DFT results

compound  space group  functional  bulk modulus [GPa]
Ta2W2Mo  I4mm  EAM (force field)  244
VInSe₂  No. 187  HSE06  52
HfNbSnC  P-3m1  SevenNet-l3i5 (machine-learned potential)  138
Hg₂ZnMg₃O₆  No. 6  GGA-PBEsol  126
Al₂Cu₂SeTe₃  No. 5  GGA-PBEsol  61
GaBNSb  No. 156  GGA-PBEsol  110
CaNiC  P42/mmc  SOGGA  103
Mo₂Nb₂CN₃  No. 10  SevenNet-0 (machine-learned potential)  184
LaYSeTe  R3m  PET-MAD-S 1.6 (machine-learned potential)  63
AgCuBeGeTe₄  No. 82  HSE06  51
HfZr2Pt3Ga3  Amm2  GGA-PBEsol  174
Sr8Pt2PdAu  P-1  GGA-PBEsol  18